When Ta2Ag2C (R-3m) is calculated with hybrid DFT (HSE06), the ΔH$_f$ is -0.23 eV/atom.

We ran r2SCAN+rVV10 on tetragonal Ti$_5$Fe$_4$Au (P4/mmm, no. 123) and found that its ΔH$_f$ is -0.26 eV/atom.

When trigonal Mo$_2$TaV$_3$C$_4$ (P-3m1, no. 164) is calculated with DFT (PBEsol), the ΔH$_f$ is -0.29 eV/atom.

We ran DFT (PBEsol) on tetragonal Ti$_{10}$Zn$_8$InGa (I4/mmm, no. 139) and found that its ΔH$_f$ is -0.24 eV/atom.

We ran PET-OMat-S (machine-learned potential) on orthorhombic NbV$_3$Ge$_8$ (Immm, no. 71) and found that its ΔH$_f$ is -0.14 eV/atom.

We ran MS-B86bl on tetragonal Pd$_2$NiGa (P4/mmm, no. 123) and found that its ΔH$_f$ is -0.43 eV/atom.

We ran hybrid DFT (HSE06) on orthorhombic LaZr$_2$Al (Cmcm, no. 63) and found that its ΔH$_f$ is -0.19 eV/atom.

We ran PBEsol+SOC on Hf4C2GeZn (P-6m2) and found that its ΔH$_f$ is -0.74 eV/atom.

We ran DFT (PBEsol) on trigonal Nb$_2$Re$_7$ (P-3m1, no. 164) and found that its ΔH$_f$ is 0.08 eV/atom.

We ran SevenNet-0 (machine-learned potential) on 9R-BaGeO$_3$ (R-3m, no. 166) and found that its ΔH$_f$ is -2.22 eV/atom.

When hexagonal LaPdSb (P6$_3$/mmc, no. 194) is calculated with r2SCAN+SOC (remark: doubtful: it includes the strain energy of another functional's geometry), the ΔH$_f$ is -1.26 eV/atom.

When MnN2S2 (P-3m1) is calculated with rSCAN (remark: doubtful: it includes the strain energy of another functional's geometry), the ΔH$_f$ is -0.46 eV/atom.

We ran MACE-MPA-0 (machine-learned potential) on tetragonal CuPbOS (P4/nmm, no. 129) (remark: doubtful: it includes the strain energy of another functional's geometry) and found that its ΔH$_f$ is -0.44 eV/atom.

When K2SrBe2F8 (R-3m) is calculated with SevenNet-0+D3(BJ) (machine-learned potential), the ΔH$_f$ is -3.36 eV/atom.

We ran DFT (LDA) on orthorhombic CsTlAg$_2$Br$_4$ (I222, no. 23) (remark: doubtful: it includes the strain energy of another functional's geometry) and found that its ΔH$_f$ is -0.94 eV/atom.

We ran DFT (PBEsol) on monoclinic Pb$_6$Sn$_4$Se$_4$TeS$_5$ (Pm, no. 6) and found that its ΔH$_f$ is -0.48 eV/atom.

When triclinic C$_{10}$H$_{12}$As$_2$ (P-1, no. 2) is calculated with r2SCAN+rVV10 (remark: doubtful: it includes the strain energy of another functional's geometry), the ΔH$_f$ is 0.03 eV/atom.

We ran DFT (PBEsol) on monoclinic Sr$_2$RuAuZn$_6$ (C2/m, no. 12) and found that its ΔH$_f$ is -0.16 eV/atom.

We ran DFT (r2SCAN) on VP2O6F2 (P-3) (remark: doubtful: it includes the strain energy of another functional's geometry) and found that its ΔH$_f$ is -2.60 eV/atom.

When Cu2HfSe3 (C2/m) is calculated with SOGGA (remark: doubtful: it includes the strain energy of another functional's geometry), the ΔH$_f$ is -0.70 eV/atom.

We ran DFT (PBEsol) on trigonal Sr$_3$Li$_2$Zn$_2$Sb$_4$ (P-3m1, no. 164) and found that its ΔH$_f$ is -0.73 eV/atom.

When Ba2CaB2Se6 (C2/m) is calculated with WC (remark: doubtful: it includes the strain energy of another functional's geometry), the ΔH$_f$ is -1.13 eV/atom.

When rhombohedral CsRhSe$_2$ (R-3m, no. 166) is calculated with rSCAN (remark: doubtful: it includes the strain energy of another functional's geometry), the ΔH$_f$ is -0.78 eV/atom.

When Li3MgAl4 (P-4m2) is calculated with PET-OMAD-S (machine-learned potential), the ΔH$_f$ is -0.08 eV/atom.

We ran PET-OMat-S+D3(BJ) (machine-learned potential) on trigonal PbBeZn$_2$Te$_4$ (P3m1, no. 156) and found that its ΔH$_f$ is -0.24 eV/atom.

We ran MACE-MPA-0 (machine-learned potential) on trigonal CuIn$_2$AlO$_5$ (P3m1, no. 156) (remark: doubtful: it includes the strain energy of another functional's geometry) and found that its ΔH$_f$ is -1.51 eV/atom.

We ran DFT (r2SCAN) on orthorhombic YSc$_3$Sb$_3$Te (Immm, no. 71) (Immm ordered phase, 50% dissimilar pairs) and found that its ΔH$_f$ is -1.25 eV/atom.

We ran DFT (r2SCAN) on trigonal V$_2$Nb$_2$CN (P3m1, no. 156) and found that its ΔH$_f$ is -0.76 eV/atom.

When orthorhombic Hg$_3$Zn$_2$S$_2$Te$_3$ (Imm2, no. 44) is calculated with PET-MAD-S 1.6 (machine-learned potential), the ΔH$_f$ is -0.40 eV/atom.

When monoclinic Ta$_2$HfVC$_3$ (Cm, no. 8) is calculated with PET-OMat-S (machine-learned potential), the ΔH$_f$ is -0.68 eV/atom.

When orthorhombic HfGeO$_4$ (Cmmm, no. 65) is calculated with WC, the ΔH$_f$ is -2.55 eV/atom.

We ran DFT (PBEsol) on monoclinic Li$_2$CdTe$_2$ (P2$_1$/m, no. 11) and found that its ΔH$_f$ is -0.63 eV/atom.